Computed values

| compound | symmetry | system | functional | result |
|---|---|---|---|---|
| SrNb<sub>2</sub>O<sub>6</sub> | C2/m | - | PBEsol | lowest optical phonon at the zone centre (negative if imaginary) 107.6 cm⁻¹; mean electronic relative permittivity 4.170; long-wavelength refractive index (mean over directions) 2.042 |
| Sr<sub>2</sub>GeS<sub>4</sub> | P2<sub>1</sub>/m | - | DD-PBE0 | calculated smallest direct gap 4.031 eV |
| Ga<sub>5</sub>AlSb<sub>4</sub>As<sub>2</sub> | P3m1 | - | MACE-MPA-0 (machine-learned potential) | formation energy -0.09 eV per atom |
| SrCa<sub>2</sub>F<sub>6</sub> | P-31m | +0.8% biaxial strain in the (0001) plane | GLLB-SC | calculated band gap 12.75 eV |